Simulation summary

| formula | space group | system | theory | remark | result | measured |
|---|---|---|---|---|---|---|
| Heusler AlCu2Ti | - | -1% (110) biaxial strain | PBEsol | - | lowest ω_opt(Γ) (< 0 if imaginary) 140.9 cm^-1 | - |
| cubic GaRh2Mn | Fm-3m | -1.5% strain applied along the [001] axis | PBEsol | - | calculated band gap 0.00 eV | - |
| tetragonal ZnRb2O2 | I4/mmm | - | DD-r2SCANH | - | calculated smallest valence-to-conduction band gap at the same k-point 5.013 eV | - |
| half-Heusler PtTiGe | - | +2% [001] uniaxial strain, lateral dimensions fixed | WC | - | E_strain 4.524 meV per atom; uniaxial stress σ (positive in tension) 4.030 GPa | - |
| monoclinic ordered CsAu3Se1.5S0.5 | Cm | at the lattice parameters of Fr2Au6Se3S | HSE06 | - | calculated smallest valence-to-conduction band gap at the same k-point 2.560 eV | - |
| tetragonal Sn4CoFe | I422 | - | BLYP | - | average DOS within approximately ±0.4 eV of the Fermi level 0.764 states/eV per atom; spin polarisation near the Fermi level -35.39 %; largest local magnetic moment (spin contribution) 1.834 μ_B | - |
| cubic InCuAgSc | F-43m | - | SG4 | - | average DOS within approximately ±0.2 eV of the Fermi level 0.379 states/eV per atom; average Fermi velocity 5.958 10⁵ m/s | - |
| Ta6WPt | I4/mmm | - | r2SCAN | - | lowest ω_opt(Γ) (< 0 if imaginary) 102.2 cm^-1 | - |
| monoclinic ordered Sr2SBr0.5Cl1.5 | Cm | - | PBEsol | - | E_f -2.34 eV/atom | - |
| monoclinic InAgRb2Br4 | P2/m | - | PBEsol | without LO-TO splitting | maximum zone-center phonon frequency (no LO-TO splitting) 119 cm^-1 | - |
| trigonal PdLiKCl6 | P312 | - | r2SCAN+D3(BJ) | - | calculated band gap 1.73 eV | - |
| rhombohedral RhNaO2 | R3m | - | r2SCAN | - | mass per unit volume 5.939 g cm⁻³; ⟨d_NN⟩ 2.141 Å; length of lattice vector a 3.094 Å; lattice parameter c 15.97 Å; mean distance d_avg of the 3 nearest atoms from the O site 2.074 Å | - |
| LaYPt2 | Amm2 | +1.6% biaxial strain in the (001) plane | HISS | - | mean atomic volume 24.2 Å³ per atom | - |
| cubic GaRh | Pm-3m | at the lattice parameters of CoGa | PBEsol | - | average DOS within approximately ±0.2 eV of the Fermi level 0.310 states/eV per atom; average Fermi velocity 5.756 10⁵ m/s; Drude plasma energy ħω_p averaged over directions 5.846 eV; ρ_0λ averaged over transport directions 12.86 10⁻¹⁶ Ω m² | - |
| tetragonal Al3Pt2 | I4/mmm | at the lattice parameters of Co2Al3 | rMGGAC | - | average DOS within approximately ±0.2 eV of the Fermi level 0.187 states/eV per atom | - |
| V2AlC MAX phase | P63/mmc | +4.5% uniaxial strain along [1-100] | r2SCAN | - | mean lateral strain ε_lat -0.914 % | - |
| tetragonal ordered PbS0.2Se0.6Te0.2 | I4mm | - | PBEsol | - | mean atomic volume 29.0 Å³ per atom | - |
| Cs2SnCl2I2 | I4/mmm | -0.8% biaxial strain in the (100) plane | HSE06 | - | calculated smallest valence-to-conduction band gap at the same k-point 2.121 eV; E_strain 0.535 meV per atom; average in-plane stress (tensile positive) -0.251 GPa | unstrained Cs2SnCl2I2 (I4/mmm): optical gap 2.62 eV (powder, diffuse reflectance) |
| tetragonal PdSr2 | I4/mmm | - | HSE06 | - | single-crystal elastic constant C13 9.01 GPa; single-crystal elastic constant C33 37.50 GPa; single-crystal elastic constant C44 8.77 GPa; isotropic Poisson ratio (VRH) 0.275; longitudinal sound velocity v_l (polycrystalline) 2.936 km/s; polycrystalline transverse sound velocity 1.636 km/s | - |
| Ag2B | P63/mmc | - | PBEsol | without LO-TO splitting | maximum zone-center phonon frequency (no LO-TO splitting) 462 cm^-1 | - |
| CaMg3As2N6 | P1 | - | PBEsol+D3(BJ) | doubtful: it includes the strain energy of another functional's geometry | E_mix (ref. Mg2AsN3 and Ca2AsN3, both Cmc21) 13.84 meV per atom | - |
| tetragonal Nb2Ge | P4/nmm | - | HSE06 | - | E_f -0.49 eV/atom | - |
| trigonal Bi2CuNi | P-3m1 | - | r2SCAN | - | lowest ω_opt(Γ) (< 0 if imaginary) 75.42 cm^-1 | - |
| monoclinic ordered Pb2TeBr0.5Cl1.5 | Cm | - | rSCAN | - | m_h* (harmonic average over directions) 0.900 mₑ | - |
| rhombohedral Al2Bi2BaO7 | R32 | - | r2SCAN | - | lowest ω_opt(Γ) (< 0 if imaginary) 33.03 cm^-1 | - |
| GaAlAs2 | Pmm2 | on the lattice of GaAlP2 | r2SCAN | - | calculated band gap 1.50 eV | - |
| trigonal TiCdTeO6 | P312 | - | r2SCAN | - | mean atomic volume 12.3 Å³ per atom | - |
| Mn4GaAl | Cmmm | -3.6% biaxial strain in the (001) plane, other dimensions held | LDA | - | average DOS within approximately ±0.2 eV of the Fermi level 0.914 states/eV per atom | - |
| In5Al2Sb7 | I-4m2 | - | r2SCAN | - | average electron effective mass 0.04 mₑ | - |
| CrAu5 | Cmmm | -2.25% biaxial strain in the (001) plane, other dimensions held | HSE06 | - | net magnetization 0.00 μB/atom | - |
| rhombohedral ordered Sn0.125Si0.875 | R3 | +4.5% (0001) biaxial strain | optPBE-vdW | - | E_strain 32.70 meV per atom; average in-plane stress (tensile positive) 4.959 GPa | - |
| ilmenite-type sodium manganese trichloride | - | - | HSE06 | - | largest local magnetic moment (spin contribution) 4.629 μ_B | - |